r²SCAN gives CaCu5 (No. 191) a density of states N(E) averaged over approximately EF ± 0.4 eV of 0.379 states/eV per atom.